First-principles data

Ni3B [Pnma, No. 62] by r2SCAN -> energy of formation -0.24 eV per atom [observed: formation enthalpy = -88.9 kJ/mol, or -0.23 eV/atom (orthorhombic, 298 K)]
HfV2S4 [C2/m, No. 12], no spin by r2SCAN -> energy of formation -1.31 eV per atom
NaMgVO4 [R-3, No. 148] by r2SCAN -> energy of formation -2.66 eV per atom
cubic CsGeBr3 [Pm-3m] by r2SCAN+rVV10 -> energy of formation -1.23 eV per atom
CeRe2O7 [Cmcm, No. 63] by r2SCAN+U -> energy of formation -2.24 eV per atom
BaCrO3 [P63/mmc, No. 194] by r2SCAN -> energy of formation -2.62 eV per atom
LuRh(BO3)2 [R-3, No. 148] by r2SCAN+rVV10 -> energy of formation -2.57 eV per atom
MnSnF6 [R-3] by PBE -> energy of formation -2.45 eV per atom